We ran LDA on a (001)-oriented surface of NaCl-type CdS (t_film = 13.5 Å) and found that its surface energy is 0.5 J/m².
We ran PBEsol on the (111) surface of L12 MnNi3 (space group Pm-3m) (6.1 Å film) and found that its surface energy is 2.4 J/m².
When a (110)-oriented surface of ScYN₂ (space group No. 123) (t_film = 9.4 Å) is calculated with PET-MAD-S 1.6 (machine-learned potential), the surface energy is 1.1 J/m².
We ran SevenNet-l3i5 (machine-learned potential) on the (110) surface of zinc-blende CdSe (space group F-43m) (8.8 Å film) and found that its surface energy is 0.3 J/m².
We ran SevenNet-0 (machine-learned potential) on a (010)-oriented surface of α-PbO2-type GeO₂ (t_film = 13.5 Å) and found that its surface energy is 1.2 J/m².
When a (112̄0)-oriented surface of Sr₂OS (space group No. 166) (t_film = 4.0 Å) is calculated with PBEsol (remark: doubtful: it includes the strain energy of another functional's geometry), the surface energy is 0.6 J/m².
When a (110)-oriented surface of face-centered cubic Ru (t_film = 8.0 Å) is calculated with optB86b-vdW (remark: doubtful: it includes the strain energy of another functional's geometry), the surface energy is 3.3 J/m².
We ran PBE on a (100)-oriented surface of tetragonal Fe₂BaAs₂ (t_film = 4.0 Å) (remark: doubtful) and found that its surface energy is 1.1 J/m².
We ran PET-OMat-S (machine-learned potential) on a (100)-oriented surface of In₄Au (space group No. 12) (t_film = 6.1 Å) and found that its surface energy is 0.3 J/m².
We ran PET-MAD-S 1.6 (machine-learned potential) on the (010) surface of TiTaAgAl3 (space group Amm2) (4.0 Å film) and found that its surface energy is 1.9 J/m².
When a (110)-oriented surface of MoB₄ (space group No. 71) (t_film = 15.2 Å) is calculated with PBE (remark: doubtful: it includes the strain energy of another functional's geometry), the surface energy is 2.0 J/m².
When a (112̄0)-oriented surface of ordered Mg₀.₅Zn₀.₅S₀.₇₅Se₀.₂₅ (space group No. 156) (t_film = 3.9 Å) is calculated with PBEsol, the surface energy is 0.4 J/m².
We ran AM05 on a (100)-oriented surface of Cu₂SrO₃ (space group No. 59) (t_film = 7.9 Å) (remark: doubtful: it includes the strain energy of another functional's geometry) and found that its surface energy is 0.9 J/m².
We ran r2SCAN on a (0001)-oriented surface of Fe₃Re (space group No. 194) (t_film = 8.0 Å) (remark: doubtful) and found that its surface energy is 3.3 J/m².
When a (112̄0)-oriented surface of 3R-InCuO₂ (t_film = 6.7 Å) is calculated with MACE-MPA-0+D3(BJ) (machine-learned potential), the surface energy is 1.1 J/m².
Measurements on ZrO2 (monoclinic, P21/c) find a mean surface energy of 3.4 J/m² (surface enthalpy, anhydrous surface, averaged over facets, calorimetry on nanoparticles). When a (010)-oriented surface of monoclinic ZrO₂ (t_film = 7.9 Å) is calculated with MACE-MPA-0 (machine-learned potential), the surface energy is 2.1 J/m².
We ran r2SCAN+D3(BJ)-ATM on a (112̄0)-oriented surface of InAlGaP₃ (space group No. 156) (t_film = 7.9 Å) and found that its surface energy is 0.9 J/m².
When the (100) surface of rutile MoO2 (space group P42/mnm) (11.7 Å film) is calculated with PBE, the surface energy is 1.2 J/m².
When a (100)-oriented surface of PbPd₂Y₂ (space group No. 127) (t_film = 3.9 Å) is calculated with rev-vdW-DF2 (remark: doubtful: it includes the strain energy of another functional's geometry), the surface energy is 1.4 J/m².
When a (112̄0)-oriented surface of hexagonal WN (space group No. 187) (t_film = 10.0 Å) is calculated with MACE-MPA-0 (machine-learned potential), the surface energy is 2.3 J/m².
When a (010)-oriented surface of ordered Sc₀.₈In₀.₂N (space group No. 71) (t_film = 4.6 Å) is calculated with rev-vdW-DF2 (remark: doubtful: it includes the strain energy of another functional's geometry), the surface energy is 1.3 J/m².
We ran r2SCAN on a (112̄0)-oriented surface of Al₂InBSb₄ (space group No. 160) (t_film = 10.5 Å) (remark: doubtful: it includes the strain energy of another functional's geometry) and found that its surface energy is 0.4 J/m².
We ran EAM (force field) on a (100)-oriented surface of ordered W₀.₈Mo₀.₂ (space group No. 12) (t_film = 12.9 Å) and found that its surface energy is 3.1 J/m².
We ran r2SCAN+rVV10 on a (100)-oriented surface of PdPtTi₂Si₂ (space group No. 31) (t_film = 7.6 Å) (remark: doubtful: it includes the strain energy of another functional's geometry) and found that its surface energy is 2.6 J/m².